Simulation summary

Formula & System & Theory & Remark & Result \\
\hline
H-covered Si(001)-2×1, strained by +3.0% in its plane & reaction Si3H8(g) + H* → SiH3* + Si2H6(g) (exchange with a surface group; the molecule's Si atom gives one of its own H atoms to the leaving group, and takes the surface's) at a surface Si atom, 2.51 nm² cell & transition-state theory on RPBE//r²SCAN+rVV10 & not checked against measurements & log10 r (r in s⁻¹ per free site), from the gas phase at 1 Torr and 400 °C -14.4; log10 r (r in s⁻¹ per free site), from the gas phase at 1 Torr and 600 °C -10.8; log10 r (r in s⁻¹ per free site), from the gas phase at 1 Torr and 800 °C -8.5; log10 r (r in s⁻¹ per free site), from the gas phase at 1 Torr and 1000 °C -6.9 \\
α-cristobalite SiO$_2$(101) surface with a single-silanol density of 4.9 nm⁻² & reaction B-O-H* + HfCl4 → B-O-HfCl3* + HCl (next cycle's ligand exchange; following O-H* + BCl3 → O-BCl2* + HCl and then O-BCl2* + H2O → O-BCl(OH)* + HCl and then O-BCl(OH)* + H2O → O-B(OH)2* + HCl; the grafted B is bonded to one O of the surface), lateral cell area of 1.63 nm² & transition-state theory on RPBE//r²SCAN+rVV10 & r2SCAN+rVV10 missed its lab check on barriers; the products lie above the transition state & log10 r (r in s⁻¹ per free site), from the gas phase at 1 Torr and 200 °C -7.5; log10 r (r in s⁻¹ per free site), from the gas phase at 1 Torr and 300 °C -6.1; log10 r (r in s⁻¹ per free site), from the gas phase at 1 Torr and 400 °C -5.0 \\
Si$_{0.5}$Ge$_{0.5}$(100) (2×1) reconstruction with one H on each atom of the dimers & etch step (*Ge)2(*GeH)SiH + Cl2(g) → (*Ge)2SiHCl + *GeHCl (Cl2 breaking the Si-Ge dimer bond), reactant-state bonds at one Si centre: r(Si–H) = 1.49 Å, r(Si–Ge) = 2.38/2.39/2.44 Å, cell area = 1.22 nm² & transition-state theory on HSE06-D3(BJ)//r²SCAN+rVV10 & r2SCAN+rVV10 missed its lab check on barriers; a lower path may exist; one random arrangement of the alloy & log10 r (r in s⁻¹ per free site) from the gas phase at 1 Torr, 25 °C -1.9; log10 r (r in s⁻¹ per free site) from the gas phase at 1 Torr, 250 °C 0.2; log10 r (r in s⁻¹ per free site) from the gas phase at 1 Torr, 600 °C 1.5; log10 of the first-order rate constant in s⁻¹ for reaction of the adsorbed reactant at 25 °C 4.3; log10 of the first-order rate constant in s⁻¹ for reaction of the adsorbed reactant at 250 °C 7.8; log10 of the first-order rate constant in s⁻¹ for reaction of the adsorbed reactant at 600 °C 9.7 \\